First-principles data

Crystal & Space group & System & Method & Remark & Energy of formation [eV per atom] \\
\hline
CaBe2As2 & #164 & - & PW91 & doubtful: it includes the strain energy of another functional's geometry & -0.6 \\
Ba2FeNbO6 & #38 & FM state & DFT (PBEsol) & doubtful: it includes the strain energy of another functional's geometry & -2.6 \\